DFT results

According to LAK on r²SCAN geometries, a Zn atom (neighbours O at 1.91, 2.06, 2.06 and 2.22 Å; H at 1.61 Å; nearest metal In at 2.94 Å; 1.61 Å from the defect) at interstitial H (charge 0; as H on metal; nearest metals Zn at 1.6 Å, In at 2.0 Å, Zn at 2.5 Å, Zn at 2.7 Å and Ga at 3.0 Å) in non-crystalline InGaZnO$_4$ (remark: a learned potential made the glass; the structure isn't a minimum in HSE06; the isotropic part lacks core polarization; this form is never the stable one in HSE06) has an A$_{iso}$(⁶⁷Zn) of -2.1 MHz, a principal ⁶⁷Zn hyperfine coupling constant of smallest magnitude of -7.5 MHz, a ⁶⁷Zn hyperfine principal value (intermediate in magnitude) of -17.9 MHz and a zinc-67 principal hyperfine parameter A of largest magnitude of 19.3 MHz.